Computed values

Task: estimate the ωB97M-V//r2SCAN+rVV10 result for the reaction N-H* + Ru(EtCp)2 → N-Ru(EtCp)* + EtCpH (Ru(EtCp)2 = bis(ethylcyclopentadienyl)ruthenium) at a full inhibitor layer of (3-aminopropyl)triethoxysilane (bound by APTES → SiC9H22NO3* + H*; 1.7 per nm²) on a-Si3N4 surface bearing 4.3 NH2 groups and 4.3 NH groups per nm² (slab cell with a surface area of 1.16 nm²) (remark: not checked against measurements; an unconfirmed saddle; its edge-sharing tetrahedra may be unusually reactive; one patch of a glass that a learned potential made; the reference layer relaxed to a lower form; the slab has a lower form).
Answer: transition-state energy (relative to the separated reactants) 2.29 eV, activation barrier (from the adsorbed state) 3.39 eV and shift of the transition-state energy by the inhibitor (inhibited less uninhibited surface, each at its best site) 0.30 eV

Q: What does rev-vdW-DF2//r2SCAN+rVV10 give for the reaction [C6H5S]* + HfCl4 → Cl* + [C6H5S]HfCl3* at a full inhibitor layer of benzenethiol (bound by PhSH → C6H5S* + ½ H2; 2.0 per nm²), less one molecule per cell, on bare W(110) (1.48 nm² cell) (remark: not checked against measurements; a higher saddle may lie on the way)?
A: The transition-state energy (relative to the separated reactants) is -2.04 eV and the activation barrier (from the adsorbed state) is 0.81 eV.